## beta-Si3N4 in P63/m, +0.8% biaxial strain in the (0001) plane
PBEsol results
lattice strain perpendicular to the (0001) planes: -0.324 %

## Ba<sub>2</sub>Hf<sub>2</sub>P<sub>3</sub>Cl<sub>3</sub> in P-6m2, -1.5% isotropic strain within the (0001) plane
PBEsol results
lattice strain perpendicular to the (0001) planes: 0.536 %

## boron nitride in P-6m2, +1% isotropic strain within the (0001) plane
rev-vdW-DF2 results
lattice strain perpendicular to the (0001) planes: -0.046 %

## LiAlSn<sub>2</sub>O<sub>6</sub> (lithium aluminum tin oxide) in R3, +1.2% isotropic strain within the (0001) plane
PBEsol results
lattice strain perpendicular to the (0001) planes: -0.744 %

## Au-Cu-Sn compound AuCuSn<sub>2</sub> in P-6m2, -1.6% isotropic strain within the (0001) plane
PBE results
lattice strain perpendicular to the (0001) planes: 1.306 %

## Cu5FeSe6 in P3m1, +3% biaxial strain in the (0001) plane
PBEsol results
lattice strain perpendicular to the (0001) planes: -2.088 %

## HfGe<sub>2</sub>SiO<sub>8</sub> in P3, +2.4% isotropic strain within the (0001) plane
PBE results
lattice strain perpendicular to the (0001) planes: -0.687 %

## Co-Ni-Cu compound CoNi<sub>2</sub>Cu<sub>2</sub> in R3m, -0.5% isotropic strain within the (0001) plane
PBEsol results
lattice strain perpendicular to the (0001) planes: 0.319 %

## In<sub>9</sub>Al<sub>2</sub>GaTe<sub>3</sub>Se<sub>9</sub> in P31m, +1% isotropic strain within the (0001) plane
PBE+D3(BJ) results
lattice strain perpendicular to the (0001) planes: -0.575 %

## WMoSSe3 in P3m1, -1% biaxial strain in the (0001) plane
PBE+D3(BJ) results
lattice strain perpendicular to the (0001) planes: 0.393 %

## niobium phosphide in P-6m2, +1.5% isotropic strain within the (0001) plane
PBEsol results
lattice strain perpendicular to the (0001) planes: -1.130 %

## InGaSSe in P-6m2, -1% isotropic strain within the (0001) plane
PBE+D3(BJ) results
lattice strain perpendicular to the (0001) planes: 0.620 %

## MgZn5O6 in P3m1, -1% biaxial strain in the (0001) plane
PBE results
lattice strain perpendicular to the (0001) planes: 0.939 %

## GeSb2Se2Te2 in R-3m, -3% biaxial strain in the (0001) plane
r2SCAN results
lattice strain perpendicular to the (0001) planes: 3.556 %

## TaMoS<sub>4</sub> (tantalum molybdenum sulfide) in P-6m2, +1.5% isotropic strain within the (0001) plane
PBE+D3(BJ) results
lattice strain perpendicular to the (0001) planes: -0.356 %

## GaBPAs in P3m1, -0.8% isotropic strain within the (0001) plane
r2SCAN results
lattice strain perpendicular to the (0001) planes: 0.226 %

## Au-In-Sn compound Au<sub>2</sub>In<sub>6</sub>Sn in P-3m1, +1.2% isotropic strain within the (0001) plane
r2SCAN results
lattice strain perpendicular to the (0001) planes: -0.778 %

## Mn<sub>2</sub>SbPSe<sub>6</sub> in R3, +1.2% isotropic strain within the (0001) plane
rVV10 results
lattice strain perpendicular to the (0001) planes: -1.209 %

## GaAlO<sub>3</sub> (gallium aluminum oxide) in R3c, +1.5% isotropic strain within the (0001) plane
PBEsol results
lattice strain perpendicular to the (0001) planes: -0.922 %

## MoSeS in P-3m1, -0.8% biaxial strain in the (0001) plane
r²SCAN+D3(BJ) results
lattice strain perpendicular to the (0001) planes: 0.347 %

## Sc6InN7 in R-3m, +2% biaxial strain in the (0001) plane
PBEsol results
lattice strain perpendicular to the (0001) planes: -0.964 %

## KLiTa<sub>2</sub>O<sub>6</sub> (potassium lithium tantalum oxide) in R3, -1.5% isotropic strain within the (0001) plane
PBEsol results
lattice strain perpendicular to the (0001) planes: 0.569 %

## Li<sub>8</sub>HfO<sub>6</sub> (lithium hafnium oxide) in R-3, +1% isotropic strain within the (0001) plane
PBE results
lattice strain perpendicular to the (0001) planes: -0.588 %

## 2H-silver, -1.2% isotropic strain within the (0001) plane
PBE results
lattice strain perpendicular to the (0001) planes: 1.019 %

## MgSO in R3m, +0.8% isotropic strain within the (0001) plane
PBEsol results
lattice strain perpendicular to the (0001) planes: -0.318 %

## MgSiPAs in R3m, -3% isotropic strain within the (0001) plane
PBEsol results
lattice strain perpendicular to the (0001) planes: 1.804 %

## ZrW<sub>3</sub>TiC<sub>5</sub> (zirconium tungsten titanium carbide) in R3m, -1.2% isotropic strain within the (0001) plane
PBEsol results
lattice strain perpendicular to the (0001) planes: 1.237 %

## Si<sub>3</sub>Ge<sub>2</sub>Sn in P3m1, +2.4% isotropic strain within the (0001) plane
PBEsol results
lattice strain perpendicular to the (0001) planes: -1.105 %

## Ni3Pb2S2 in R-3m, +2% biaxial strain in the (0001) plane
r2SCAN results
lattice strain perpendicular to the (0001) planes: -1.674 %

## Pb4GeSeTe4 in R3m, -0.8% biaxial strain in the (0001) plane
PBEsol results
lattice strain perpendicular to the (0001) planes: 0.845 %

## WSSe in P3m1, +0.8% isotropic strain within the (0001) plane
PBE+D3(BJ) results
lattice strain perpendicular to the (0001) planes: -0.278 %

## wurtzite SiGe in P63mc, +2% biaxial strain in the (0001) plane
PBEsol results
lattice strain perpendicular to the (0001) planes: -0.544 %